First-principles data

r²SCAN predicts that bcc Mo symmetric tilt Σ9 (114)/[1-10] GB with Ag solute (substituting on the most compressed Mo site, one solute atom per 0.84 nm²) (remark: this method missed its lab check) has an impurity segregation energy with respect to the substitutional position in bulk Mo (negative = attractive) of -0.65 eV.

r²SCAN gives Cl at the coincidence interface of Mo(001) with TiN(001) (one solute atom per 0.79 nm², matched at 8:9 surface cells, rotated by 45°, TiN strained by -0.7% and -0.7%) (remark: not checked against measurements; an idealized interface, with no sites tried inside the TiN) a min E_seg vs. substitutional solute in bulk Mo (E_seg < 0: segregation favored) of -3.34 eV.

r²SCAN gives Sn at the Mo/α-Al2O3 coincidence phase boundary, (110) plane of Mo against the Al-terminated (0001) plane of α-Al2O3 (one solute atom per 0.77 nm², matched at 11:4 surface cells, rotated by 7.1°, Al2O3 strained by 2.4% and -3.9%) (remark: not checked against measurements; an idealized interface, with no sites tried inside the Al2O3; the cell's two interfaces act on each other across the thin layer) a min E_seg vs. substitutional solute in bulk Mo (E_seg < 0: segregation favored) of -1.25 eV.

r²SCAN predicts that Cl at the coincidence interface of Mo(110) with N-terminated wurtzite AlN(000-1) (substituting on the most compressed Mo site, one solute atom per 0.84 nm², matched at 6:5 surface cells, rotated by 19.5°, AlN strained by 1.4% and -0.6%) (remark: not checked against measurements; an idealized interface, with no sites tried inside the AlN) has an impurity segregation energy with respect to the substitutional position in bulk Mo (negative = attractive) of -2.30 eV.

r²SCAN gives the Mo(110)/BCC Ta(110) coincidence interface doped with Re (substituting on the most open Mo site, one solute atom per 0.63 nm², matched at 9:8 surface cells, rotated by 19.5°, Ta strained by 1.1% and 1.1%) (remark: not checked against measurements; an idealized interface, with no sites tried inside the Ta; an atom of the conductor has entered the other material) an impurity segregation energy with respect to the substitutional position in bulk Mo (negative = attractive) of -0.53 eV.

r²SCAN gives Ti at the coincidence interface of Mo(110) with Ru(0001) (substituting on the most compressed Mo site, one solute atom per 1.05 nm², matched at 15:16 surface cells, rotated by 24.7°, Ru strained by 3% and 0.9%) (remark: not checked against measurements; an idealized interface, with no sites tried inside the Ru) an impurity segregation energy with respect to the substitutional position in bulk Mo (negative = attractive) of 0.01 eV.

r²SCAN gives Co at the coincidence interface of Mo(110) with β-Si3N4(0001) (substituting for Mo 1.0 Å from the interface plane, one solute atom per 1.05 nm², matched at 15:2 surface cells, rotated by 19.5°, Si3N4 strained by 3.6% and 1.5%) (remark: not checked against measurements; an idealized interface, with no sites tried inside the Si3N4) an impurity segregation energy with respect to the substitutional position in bulk Mo (negative = attractive) of -0.39 eV.